DFT results

amorphous Si3N4 surface with 4.3 NH2 nm⁻² and 4.3 NH nm⁻², reaction N-H* + benzaldehyde → N-(benzaldehyde·H)*, A = 1.16 nm², P = 10 Pa by transition-state theory on rev-vdW-DF2//r2SCAN+rVV10 (remark: this method missed its lab check on sticking probabilities; its edge-sharing tetrahedra may be unusually reactive; one patch of a glass that a learned potential made; the product can fall back, so it assumes a further step that takes 1 s; the slab has a lower form) -> log10(r_net / s⁻¹) per site at 150 °C, competing reactions neglected -6.6, log10(r_net / s⁻¹) per site at 250 °C, competing reactions neglected -7.8, log10(r_net / s⁻¹) per site at 350 °C, competing reactions neglected -8.9, log10(r_net / s⁻¹) per site at 450 °C, competing reactions neglected -9.8